First-principles data

Crystal; Space group; Case; Functional; Result
Mn1 Ni2; I4₁/amd, tetragonal; (001)-oriented surface, sites: 1; RPA, on RPBE's structures; nitrogen adsorption energy in the random phase approximation -0.64 eV
Mo3 W2; I4/mmm, tetragonal; (001)-oriented surface, sites: 1; RPA, on RPBE's structures; "nitrogen adsorption energy in the random phase approximation -2.35 eV; oxygen adsorption energy in the random phase approximation -1.38 eV; nitrogen adsorption energy minus oxygen adsorption energy within the random-phase approximation (RPA) -0.96 eV"